{"formula": "La3FeSn", "sg": "P4mm, #99", "xc": "PET-OMat-S (machine-learned potential)", "formation enthalpy [eV per atom]": -0.36}
{"formula": "PtTeO4", "sg": "I-4, #82", "xc": "r²SCAN", "calculated density [g/cm^3]": 7.172, "mean nearest-neighbour distance [angstrom]": 1.891, "a [angstrom]": 6.434, "lattice parameter c [angstrom]": 4.326, "mean Te-site bond distance (CN = 4) [angstrom]": 1.871}
{"formula": "Sc2BiSe", "sg": "R-3m, #166", "case": "keeping the In2BiSe lattice", "xc": "PET-MAD-S 1.6 (machine-learned potential)", "lowest Γ-point phonon frequency excluding acoustic modes (imaginary reported as negative) [cm^-1]": 80.52}
{"formula": "PtNi3O6", "sg": "R3, #146", "case": "biaxially strained by +2% in the (0001) plane", "xc": "r²SCAN", "a [angstrom]": 5.091, "lattice parameter c [angstrom]": 13.20, "calculated density [g/cm^3]": 7.853, "mean nearest-neighbour distance [angstrom]": 1.941, "minimum first-shell coordination distance d_min of O [angstrom]": 1.918, "longest O bond length in the first coordination shell [angstrom]": 2.174}
{"formula": "AgAlSiSe4", "sg": "I-4, #82", "case": "ε = +2% along [001], all other strain components zero", "xc": "SCAN", "computed bandgap energy [eV]": 2.20}
{"formula": "Lu3As2S", "sg": "P-3m1, #164", "xc": "mBEEF", "volume [Å³/atom]": 21.4}
{"formula": "ordered Zn0.25Cd0.75S0.5Se0.5", "sg": "R3m, #160", "xc": "PBEsol", "formation enthalpy [eV per atom]": -0.49}
{"formula": "Ba2NiGe", "sg": "R3m, #160", "xc": "HSE06", "volume [Å³/atom]": 37.1}